DFT results

SnReMo₂S₈ (Pmm2, No. 25), Pmm2-ordered, unlike-pair fraction 0% by rVV10 -> D(E) averaged from about 0.4 eV below to about 0.4 eV above E_F 0.140 states/eV per atom, E_rel (reference: Pmm2 ordering, 57% unlike pairs) -69.80 meV atom⁻¹
Au4In3Sn3Sb2 (R3m), +1% biaxial strain in the (0001) plane by r2SCAN+SOC -> D(E) averaged from about 0.4 eV below to about 0.4 eV above E_F 0.407 states/eV per atom
PtTi₃S₆Se₂ (P3m1, No. 156) by r2SCAN+D3(BJ) -> D(E) averaged from about 0.4 eV below to about 0.4 eV above E_F 0.239 states/eV per atom
Sn₂AuAgPd₄ (P4/nmm, No. 129) by r²SCAN -> D(E) averaged from about 0.4 eV below to about 0.4 eV above E_F 0.383 states/eV per atom